## Ga2AlNAs2 (Imm2, no. 44), (010) surface plane, slab thickness = 7.7 Å
DFT-PBE results
surface energy: 0.47 J/m2

## W3Mo2Si10 (C2/m), (001) surface, 14.8 Å film
PET-MAD-S 1.6 (machine-learned potential) results
surface energy: 2.30 J/m2

## zinc-blende CdS (F-43m), (110) surface, 10.5 Å film
DFT-PBE results
surface energy: 0.35 J/m2

## ordered Hf0.5Zr0.5O2 (Pc, no. 7), (010) surface plane, slab thickness = 5.0 Å
DFT (LDA) results
remark: doubtful: it includes the strain energy of another functional's geometry
surface energy: 2.01 J/m2

## Nb3Sn (Pm-3m, no. 221), (111) surface plane, slab thickness = 7.2 Å
DFT-PBEsol results
surface energy: 1.85 J/m2

## Ga2Al2SiO8 (C2/m, no. 12), (001) surface plane, slab thickness = 15.0 Å
DFT-PBEsol results
remark: doubtful: it includes the strain energy of another functional's geometry
surface energy: 2.01 J/m2

## Mn2AlB2 MAB phase, (100) surface plane, slab thickness = 8.6 Å
SevenNet-0 (machine-learned potential) results
surface energy: 2.51 J/m2

## ZrTa2C3 (Immm, no. 71), (001) surface plane, slab thickness = 9.6 Å
DFT-PBE results
surface energy: 3.68 J/m2

## ordered PbS0.8Se0.2 (R-3m, no. 166), (11-20) surface plane, slab thickness = 8.6 Å
DFT-PBE results
surface energy: 0.24 J/m2

## InSb (Pa-3, no. 205), (001) surface plane, slab thickness = 11.9 Å
DFT-r2SCAN results
surface energy: 0.36 J/m2

## B27 TiSi, (001) surface plane, slab thickness = 5.0 Å
vdW-DF-C09 results
remark: doubtful: it includes the strain energy of another functional's geometry
surface energy: 2.86 J/m2

## Zr2Rh2BiSb (R3m, no. 160), (11-20) surface plane, slab thickness = 9.0 Å
revPBE results
remark: doubtful: it includes the strain energy of another functional's geometry
surface energy: 1.30 J/m2

## Cs4NF (C2/m), (010) surface, 9.0 Å film
WC results
remark: doubtful: it includes the strain energy of another functional's geometry
surface energy: 0.18 J/m2

## KLuF4 (R-3m), (11-20) surface, 7.7 Å film
DFT-PBEsol results
surface energy: 0.36 J/m2

## L12 MgAg3 (Pm-3m), (111) surface, 9.4 Å film
PET-OMat-S (machine-learned potential) results
surface energy: 0.77 J/m2

## KHg2 (Imma, no. 74), (100) surface plane, slab thickness = 5.1 Å
DFT-r2SCAN results
surface energy: 0.30 J/m2

## BaPb (Cmcm, no. 63), (010) surface plane, slab thickness = 12.9 Å
DFT-PBE results
surface energy: 0.23 J/m2

## α-Li3N, (10-10) surface plane, slab thickness = 12.5 Å
DFT-PBEsol results
surface energy: 0.57 J/m2

## Fe3Co (Cmmm, no. 65), (010) surface plane, slab thickness = 6.0 Å
DFT (LDA) results
remark: doubtful: it includes the strain energy of another functional's geometry
surface energy: 2.92 J/m2

## YNi2B2C (I4/mmm), (100) surface, 7.1 Å film
DFT-PBE results
surface energy: 2.14 J/m2

## W (Im-3m, no. 229), (110) surface plane, slab thickness = 6.7 Å
DFT-PBE results
remark: doubtful: it includes the strain energy of another functional's geometry
surface energy: 3.42 J/m2
experimental value: W (Im-3m): mean surface energy 2.9 J/m²

## YTiSi (P4/nmm), (100) surface, 4.0 Å film
DFT-PBE results
surface energy: 1.48 J/m2

## ordered Ga0.5Al0.5N (P3m1, no. 156), (11-20) surface plane, slab thickness = 7.9 Å
DFT-PBEsol results
remark: doubtful: it includes the strain energy of another functional's geometry
surface energy: 2.15 J/m2

## ordered ZnSe0.5Te0.5 (R3m, no. 160), (11-20) surface plane, slab thickness = 6.3 Å
PET-MAD-S 1.6 (machine-learned potential) results
surface energy: 0.39 J/m2

## Li2HOI (Pnma, no. 62), (001) surface plane, slab thickness = 6.6 Å
SevenNet-l3i5 (machine-learned potential) results
surface energy: 0.20 J/m2

## Hf2CoCuGe2 (R3m), (11-20) surface, 4.1 Å film
PET-OMat-S (machine-learned potential) results
surface energy: 1.71 J/m2

## In2S2Se (C2, no. 5), (100) surface plane, slab thickness = 4.9 Å
DFT-PBE results
surface energy: 0.26 J/m2

## ordered Cd0.5Hg0.5S0.5Te0.5 (R3m, no. 160), (11-20) surface plane, slab thickness = 8.9 Å
DFT-PBE results
surface energy: 0.10 J/m2

## In2GaP3 (Imm2, no. 44), (010) surface plane, slab thickness = 12.1 Å
DFT-PBEsol results
surface energy: 0.72 J/m2

## Li2MgZrO4 (I-4m2, no. 119), (100) surface plane, slab thickness = 8.4 Å
r²SCAN+D3(BJ)-ATM results
surface energy: 1.17 J/m2

## NiGe (Pmmn), (010) surface, 8.4 Å film
DFT-PBE results
surface energy: 1.09 J/m2

## Al2Cu (P2/m), (001) surface, 6.5 Å film
EAM (force field) results
surface energy: 1.26 J/m2